[r2SCAN] BaMnBiF (space group P4/nmm): ρ_calc = 6.80 g/cm³, E_hull (compound itself excluded from the hull) = -41 meV/atom, atomization energy per atom = 4.07 eV atom⁻¹
[r2SCAN] orthorhombic MgGa2SnN4 (space group No. 31): theoretical minimum direct energy gap = 1.80 eV
[HSE06] tetragonal CuIn2AsTe2 (space group No. 119), temperature: 300: HSE06 κ_ph(300 K) along the crystallographic c axis from the Peierls–Boltzmann equation = 5.93 W m⁻¹ K⁻¹
[r2SCAN+rVV10] tetragonal ordered Mg0.75Zn0.25O (space group No. 139): ΔE_f = -2.7 eV atom⁻¹
[r2SCAN+rVV10] simmonsite Na2LiAlF6: ρ_calc = 3.16 g/cm³, E_hull (compound itself excluded from the hull) = -5 meV/atom, atomization energy per atom = 4.77 eV atom⁻¹
[r2SCAN] CaTe2O5 (space group P21/c): κ_lat along the a axis at room temperature from the phonon Boltzmann equation in r2SCAN = 1.43 W m⁻¹ K⁻¹, κ_L along b at room temperature (r2SCAN, phonon BTE) = 1.14 W m⁻¹ K⁻¹, phonon thermal conductivity along the c axis at room temperature from r2SCAN Boltzmann transport calculations = 1.76 W m⁻¹ K⁻¹, MFP below which phonons contribute 50% of κ_lat at room temperature (r²SCAN, BTE) = 21.1 nm, mean κ_lat at room temperature with no phonon–isotope scattering (r2SCAN phonon BTE) = 1.35 W m⁻¹ K⁻¹, relative weight of four-phonon processes in the scattering of heat-conducting phonons at room temperature (r2SCAN Boltzmann transport) = 13.5 %
[r2SCAN+rVV10] tetragonal CdBeSe2 (space group No. 122), temperature: 300: phonon thermal conductivity along the c axis at room temperature from r2SCAN Boltzmann transport calculations = 6.35 W m⁻¹ K⁻¹
[r2SCAN] CaNb2O4 (space group Pbcm), temperature: 300: maximum directional lattice thermal conductivity at room temperature from the Boltzmann transport equation with r2SCAN = 23.65 W m⁻¹ K⁻¹, mean κ_lat at room temperature with no phonon–isotope scattering (r2SCAN phonon BTE) = 17.17 W m⁻¹ K⁻¹, relative weight of four-phonon processes in the scattering of heat-conducting phonons at room temperature (r2SCAN Boltzmann transport) = 3.9 %, MFP below which phonons contribute 50% of κ_lat at room temperature (r²SCAN, BTE) = 43.6 nm, κ_lat along the a axis at room temperature from the phonon Boltzmann equation in r2SCAN = 22.00 W m⁻¹ K⁻¹, κ_L along b at room temperature (r2SCAN, phonon BTE) = 23.65 W m⁻¹ K⁻¹
[DD-r2SCANH with spin-orbit coupling] defect chalcopyrite zinc gallium selenide: DD-r2SCANH minimum direct gap minus fundamental gap = 0.00 eV
[r2SCAN, intrinsic part, bands filled at 300 K] tetragonal HfSiAs (space group No. 129): unconventional spin Hall conductivity (r²SCAN, spin polarisation along the spin flow) = 28 ħ/e S/cm, r2SCAN SHC = -240 ħ/e S/cm
[r2SCAN+U] ilmenite-type manganese metastannate (remark: without scattering by spins): r2SCAN+U phonon thermal conductivity in the a direction at room temperature from Boltzmann transport theory = 9.36 W m⁻¹ K⁻¹, lattice thermal conductivity along the b axis at room temperature (BTE, r2SCAN+U) = 9.36 W m⁻¹ K⁻¹, lattice thermal conductivity along the c axis at room temperature (BTE, r2SCAN+U) = 7.04 W m⁻¹ K⁻¹, largest eigenvalue of κ_lat (r2SCAN+U, phonon BTE, T = 300 K) = 9.36 W m⁻¹ K⁻¹, κ_l,avg (300 K, isotopically pure, BTE, r²SCAN+U) = 8.66 W m⁻¹ K⁻¹
[r2SCAN, intrinsic part, bands filled at 300 K] monoclinic Hf6C5O (space group No. 12): unconventional spin Hall conductivity (r²SCAN, spin polarisation along the spin flow) = 44 ħ/e S/cm, r2SCAN SHC = -122 ħ/e S/cm